Computed values

crystal	symmetry	system	method	result
double perovskite Sr2AlNbO6	-	uniaxial [111] strain of +1.2%	PET-OMAD-S (machine-learned potential)	strain-induced change in total energy 1.428 meV atom⁻¹; σ_uniaxial (tensile > 0) 3.233 GPa
LaYFe2CGe2	Cm	+0.5% uniaxial strain along [100]	PET-OMat-S (machine-learned potential)	strain-induced change in total energy 0.258 meV atom⁻¹; σ_uniaxial (tensile > 0) 0.954 GPa
Zr4Ir2Co	R-3m	+2% biaxial strain in the (0001) plane, other dimensions held	PET-OMat-S (machine-learned potential)	strain-induced change in total energy 15.15 meV atom⁻¹; average in-plane normal stress (+ tensile, − compressive) 6.014 GPa
CsPdO6Br	P312, #149	under biaxial strain of +2.25% in the (11-20) plane, other dimensions fixed	r2SCAN meta-GGA	strain-induced change in total energy 5.674 meV atom⁻¹; average in-plane normal stress (+ tensile, − compressive) 2.651 GPa
Rh6CoNiAl8	I4/mmm, #139	+1.5% (001) biaxial strain	PET-MAD-S 1.6 (machine-learned potential)	strain-induced change in total energy 5.862 meV atom⁻¹; average in-plane normal stress (+ tensile, − compressive) 4.785 GPa
ordered Cs0.5Rb0.5H	P4/mmm, #123	+1.2% (110) biaxial strain	AM05	strain-induced change in total energy 0.592 meV atom⁻¹; average in-plane normal stress (+ tensile, − compressive) 0.304 GPa
TiSe	Pnma	+1.6% uniaxial strain along [001]	PET-OMat-S (machine-learned potential)	strain-induced change in total energy 1.545 meV atom⁻¹; σ_uniaxial (tensile > 0) 1.814 GPa
L12 TiAl3	-	-3% strain along [110], no Poisson relaxation	PET-MAD-S 1.6 (machine-learned potential)	strain-induced change in total energy 8.812 meV atom⁻¹; σ_uniaxial (tensile > 0) -6.526 GPa
FeSi2	Cmce, #64	under biaxial strain of -3% in the (010) plane, other dimensions fixed	CHGNet 0.3.0+D3(BJ) (machine-learned potential)	strain-induced change in total energy 33.04 meV atom⁻¹; average in-plane normal stress (+ tensile, − compressive) -16.19 GPa
wurtzite InSb	-	uniaxial [0001] strain of -1.2%	DFT (PBEsol)	strain-induced change in total energy 1.195 meV atom⁻¹; σ_uniaxial (tensile > 0) -0.915 GPa
ZnSiO3 ilmenite	-	+2% (10-10) biaxial strain	rigid-ion Morse (force field)	strain-induced change in total energy 7.024 meV atom⁻¹; average in-plane normal stress (+ tensile, − compressive) 6.153 GPa
Sb2SSeTe	C2/m, #12	-2% (100) biaxial strain	rev-vdW-DF2	strain-induced change in total energy 6.320 meV atom⁻¹; average in-plane normal stress (+ tensile, − compressive) -1.810 GPa
RhAgP2O8	C2/m, #12	+1% (001) biaxial strain	MACE-MPA-0 (machine-learned potential)	strain-induced change in total energy 1.115 meV atom⁻¹; average in-plane normal stress (+ tensile, − compressive) 1.359 GPa
Pb3Si3N8	P-6, #174	-0.8% (0001) biaxial strain	DFT (PBEsol)	strain-induced change in total energy 1.455 meV atom⁻¹; average in-plane normal stress (+ tensile, − compressive) -1.942 GPa
Y6Ru4ZnCd	P4/mmm, #123	-2.25% strain along [001], no Poisson relaxation	PET-MAD-S 1.6 (machine-learned potential)	strain-induced change in total energy 3.909 meV atom⁻¹; σ_uniaxial (tensile > 0) -2.739 GPa
L12 TiCo3	Pm-3m	+1.5% uniaxial strain along [111]	EAM (force field)	strain-induced change in total energy 1.996 meV atom⁻¹; σ_uniaxial (tensile > 0) 3.362 GPa
NpSn3	P4/mmm	+0.5% biaxial strain in the (100) plane	MACE-MPA-0 (machine-learned potential)	strain-induced change in total energy 0.380 meV atom⁻¹; average in-plane normal stress (+ tensile, − compressive) 0.479 GPa
Co3Al4	I4/mmm, #139	+0.75% (001) biaxial strain	DFT (PBEsol)	strain-induced change in total energy 0.805 meV atom⁻¹; average in-plane normal stress (+ tensile, − compressive) 1.466 GPa
tetragonal InTe	-	-2.4% (100) biaxial strain	DFT (PBEsol)	strain-induced change in total energy 7.027 meV atom⁻¹; average in-plane normal stress (+ tensile, − compressive) -1.583 GPa
Co5Pd4Ni	P3m1, #156	uniaxial [1-100] strain of -1%	PET-OMat-S (machine-learned potential)	strain-induced change in total energy 0.850 meV atom⁻¹; σ_uniaxial (tensile > 0) -2.110 GPa
Ta5Mn3	P4/mmm, #123	+2.25% strain along [001], no Poisson relaxation	MACE-MPA-0 (machine-learned potential)	strain-induced change in total energy 8.630 meV atom⁻¹; σ_uniaxial (tensile > 0) 7.713 GPa
karrooite (MgTi2O5)	Cmcm, #63	+0.8% (010) biaxial strain	rigid-ion Morse (force field)	strain-induced change in total energy 1.541 meV atom⁻¹; average in-plane normal stress (+ tensile, − compressive) 2.630 GPa
CsKTi2O12I2	C2, #5	+0.8% (001) biaxial strain	DFT (PBEsol)	strain-induced change in total energy 0.338 meV atom⁻¹; average in-plane normal stress (+ tensile, − compressive) 0.508 GPa
GaAl3AsSb3	P3m1, #156	+2% (10-10) biaxial strain	PET-OMAD-S (machine-learned potential)	strain-induced change in total energy 7.258 meV atom⁻¹; average in-plane normal stress (+ tensile, − compressive) 2.052 GPa